Q: What does rev-vdW-DF2 give for an ordered monolayer of the phosphonic acid C8H19O3P (R-PO(OH)2 → RPO3H* + ½ H2, R = octyl) on unmodified aluminum (111) (molecular coverage 3.63 nm⁻², 1 per periodic cell) (remark: not checked against measurements)?
A: The work function of the bare surface is 4.30 eV.

Q: What does BEEF-vdW on rev-vdW-DF2 geometries give for an ordered monolayer of the carboxylic acid C7HF5O2 (R-COOH → RCOO* + ½ H2, R = pentafluorophenyl) on unmodified iridium (111) (molecular coverage 2.62 nm⁻², 1 per periodic cell) (remark: not checked against measurements)?
A: The work function of the bare surface is 5.71 eV.

Task: estimate the r2SCAN+rVV10 on rev-vdW-DF2 geometries result for an ordered monolayer of the thiol C11H22S (R-SH → RS* + ½ H2, R = undec-10-enyl) on unmodified gold (111) (molecular coverage 3.92 nm⁻², 2 per periodic cell) (remark: not checked against measurements; without the herringbone reconstruction).
Answer: work function of the bare surface 5.30 eV

Task: estimate the rev-vdW-DF2 result for an ordered monolayer of the amine C10H6F17N (R-NH2 → RNH2*, R = 1H,1H,2H,2H-perfluorodecyl) on clean θ-TaN(0001) (Ta-terminated) (molecular coverage 2.69 nm⁻², 1 per periodic cell) (remark: not checked against measurements).
Answer: work function of the bare surface 5.29 eV

Q: What does optB88-vdW on rev-vdW-DF2 geometries give for an ordered monolayer of the carboxylic acid C5H10O2 (R-COOH → RCOO* + ½ H2, R = butyl) on bare W$_{2}$N(001) crystallizing in the tetragonal β-Mo$_{2}$N type (molecular coverage 5.46 nm⁻², 1 per periodic cell) (remark: not checked against measurements; noisy by about 0.05 eV)?
A: The work function of the bare surface is 4.23 eV.

Q: What does BEEF-vdW on rev-vdW-DF2 geometries give for an ordered monolayer of C6H6O (R-OH → RO* + ½ H2, R = phenyl) on unmodified molybdenum (110) (molecular coverage 4.09 nm⁻², 2 per periodic cell) (remark: not checked against measurements)?
A: The work function of the bare surface is 4.80 eV.

Task: estimate the optB88-vdW on rev-vdW-DF2 geometries result for an ordered monolayer of the thiol C6H5F9S (R-SH → RS* + ½ H2, R = 1H,1H,2H,2H-perfluorohexyl) on unmodified ruthenium (0001) (molecular coverage 3.17 nm⁻², 2 per periodic cell) (remark: not checked against measurements; noisy by about 0.05 eV).
Answer: work function of the bare surface 5.32 eV

Task: estimate the rev-vdW-DF2 result for an ordered monolayer of the thiol C11H22S (R-SH → RS* + ½ H2, R = undec-10-enyl) on unmodified copper (100) (molecular coverage 5.26 nm⁻², 2 per periodic cell) (remark: not checked against measurements).
Answer: work function of the bare surface 4.82 eV

Task: estimate the optB88-vdW on rev-vdW-DF2 geometries result for an ordered monolayer of the amine C4H11N (R-NH2 → RNH2*, R = butyl) on unmodified palladium (111) (molecular coverage 4.36 nm⁻², 2 per periodic cell) (remark: not checked against measurements; r2SCAN+rVV10's magnetism here may be an artefact; noisy by about 0.05 eV).
Answer: work function of the bare surface 5.57 eV

Task: estimate the optB88-vdW on rev-vdW-DF2 geometries result for an ordered monolayer of the phosphonic acid C18H39O3P (R-PO(OH)2 → RPO3* + H2, R = octadecyl) on bare Ta(110) (4.35 molecules per nm², 1 per cell) (remark: not checked against measurements; noisy by about 0.05 eV).
Answer: work function of the bare surface 4.99 eV

Q: What does r2SCAN+rVV10 on rev-vdW-DF2 geometries give for an ordered monolayer of the thiol C6HF5S (R-SH → RS* + ½ H2, R = pentafluorophenyl) on bare RuAl(110) (3.99 molecules per nm², 2 per cell) (remark: not checked against measurements; r2SCAN+rVV10's magnetism here may be an artefact)?
A: The work function of the bare surface is 4.82 eV.